Cu$_{2}$SiSe$_{3}$ (No. 9), +2.25% biaxial (010) strain at constant perpendicular cell length
functional: r2SCAN
mean in-plane stress σ$_{∥}$ (positive = tensile): 3.322 GPa

ordered Mg$_{0.5}$Hg$_{0.5}$SiP$_{2}$ (No. 82)
functional: HSE06
calculated E$_{g}$^dir: 2.168 eV
harmonic mean of the directional hole effective masses: 0.371 m₀

SrPbGeSe4 (Ama2), +1.2% shear strain between [100] and [010]
functional: PBEsol
median energy of optical excitations: 3.779 eV
energy relative to the unstrained structure: 0.158 meV/atom
shear stress τ: 0.157 GPa

Ga$_{3}$B$_{4}$N$_{4}$P$_{3}$ (No. 160), external pressure of 1.5 GPa
functional: rev-vdW-DF2
volume: 11 Å^3/atom

Ti$_{2}$FeIrCo$_{2}$Al$_{2}$ (No. 115)
functional: WC
magnetic moment per atom: 0.1 Bohr magnetons per atom

CaTl$_{2}$Bi$_{2}$ (No. 63)
functional: PBEsol
remark: without LO-TO splitting
highest phonon wavenumber at q = 0 (without LO–TO splitting): 155 1/cm

Sn$_{4}$S$_{2}$OSe$_{3}$Te$_{2}$ (No. 6)
functional: SCAN
D(E) averaged from about 0.4 eV below to about 0.4 eV above E$_{F}$: 0.225 states/eV per atom

Cr2Ir2Co2GaSi (P-4m2)
functional: r2SCAN
lowest zone-center optical phonon frequency (negative if imaginary): 107.6 1/cm